1. V_O with added N near the a-HfO2/a-InGa3Zn2O8 interface, 1.4 Å into the amorphous InGa3Zn2O8 from interface 1: HSE06 (remark: one site in one model; the glass itself may hold the carrier; the passivant doesn't stay bonded at the defect; the defect moves or rebonds away from this site; a nearby site is lower; a lower state of another sort isn't counted; includes a wider rearrangement of the stack; an unsure charge correction; its depth differs with its charge; this method missed its lab check) defect level (+4/+3) above EV of a-InGa3Zn2O8 2.53 eV
2. near-interfacial O_i defect in an a-Al2O3/a-InGa3Zn2O8 stack, 0.8 Å into the amorphous InGa3Zn2O8 from interface 1, bonded to 1 O + 1 Zn at charge +1, bonded to 1 Al + 1 Ga + 1 Zn at charge -2: HSE06 (remark: one site in one model; a metastable level; includes a wider rearrangement of the stack; the defect moves or rebonds away from this site; not converged with the cell's size; its depth differs with its charge; this method missed its lab check) defect level (-1/-2) above EV of a-InGa3Zn2O8 1.45 eV, separation between the amorphous InGa3Zn2O8 conduction-band edge and the -1/-2 trap level, EC − Et 1.41 eV, defect level (-1/-2) above EV of a-Al2O3 1.20 eV, separation between the amorphous Al2O3 conduction-band edge and the -1/-2 trap level, EC − Et 4.24 eV